{"formula": "AuCdCsS2", "sg": "Cmme", "case": "r2SCAN+rVV10 optimized structure", "xc": "HSE06 with spin-orbit coupling", "computed min. direct gap [eV]": 3.10}
{"formula": "terbium tetraboride", "sg": "P4/mbm", "xc": "optB88-vdW", "rigidity modulus μ of the isotropic aggregate [GPa]": 145, "polycrystalline elastic modulus E [GPa]": 343, "effective isotropic Poisson ratio": 0.185, "elastic tensor component C11 [GPa]": 443, "elastic tensor component C12 [GPa]": 79.7, "elastic tensor component C13 [GPa]": 39.5}
{"formula": "BeBr2", "sg": "Ibam", "experiment": "formation enthalpy -84.5 kcal/mol (298 K)", "xc": "RPBE", "remark": "it relaxed far from the starting structure", "formation enthalpy [eV per atom]": -1.1}
{"formula": "β-potassium borohydride", "experiment": "KBH4 (Fm-3m): formation enthalpy -227.4 kJ/mol (298 K)", "xc": "DFT-PBEsol", "formation enthalpy [eV per atom]": -0.4}